DFT results

1. GeLi2S4Zn (Pmn2_1, #31): r²SCAN mass density 2.92 g/cc, E_hull (compound itself excluded from the hull) 9 meV atom⁻¹, atomisation energy per atom 3.57 eV/atom; vs experiment: GeLi2S4Zn (α, orthorhombic): density 2.922 g/cm³ (calculated from X-ray cell)
2. Ba3Hf2O9Sb (P3m1, #156): r²SCAN mass density 7.71 g/cc, E_hull (compound itself excluded from the hull) 35 meV atom⁻¹, atomisation energy per atom 6.29 eV/atom
3. Na2O7W2 (Cmce, #64): r²SCAN mass density 5.53 g/cc, E_hull (compound itself excluded from the hull) -3 meV atom⁻¹, atomisation energy per atom 5.79 eV/atom
4. SSiTh (I4/mmm, #139): r2SCAN+rVV10 mass density 7.44 g/cc, atomisation energy per atom 6.27 eV/atom, N(EF) 0.16 per eV per atom; vs experiment: SSiTh (tetragonal, P4/nmm): density 7.42 g/cm³ (powder, calculated from X-ray cell)
5. WO3 (C2/m): r2SCAN+U mass density 6.99 g/cc; vs experiment: WO3 (monoclinic, P21/c): density 7.2 g/cm³
6. Cu4PoRbS2 (R-3m, #166): r²SCAN mass density 6.22 g/cc, E_hull (compound itself excluded from the hull) 105 meV atom⁻¹, atomisation energy per atom 3.40 eV/atom, N(EF) 0.35 per eV per atom
7. IrTe3 (P-31m, #162): rev-vdW-DF2 mass density 8.65 g/cc, E_hull (compound itself excluded from the hull) 52 meV atom⁻¹; vs experiment: IrTe3 (phase not stated): density 9.5 g/cm³ (298 K)
8. CaMgInP2 (R-3m): r2SCAN+rVV10 mass density 3.48 g/cc, atomisation energy per atom 3.70 eV/atom
9. AsBePSi (Pmm2, #25): LAK mass density 3.28 g/cc
10. NASICON-type As3NaO12Ti2: r²SCAN mass density 3.52 g/cc, E_hull (compound itself excluded from the hull) -11 meV atom⁻¹, atomisation energy per atom 5.02 eV/atom
11. BiLiSe2 (I4_1/amd, #141): r²SCAN mass density 6.34 g/cc, E_hull (compound itself excluded from the hull) 26 meV atom⁻¹, atomisation energy per atom 3.02 eV/atom
12. CdClCs2I4Rb (I4/mcm, #140): r2SCAN+rVV10 mass density 4.36 g/cc, atomisation energy per atom 2.72 eV/atom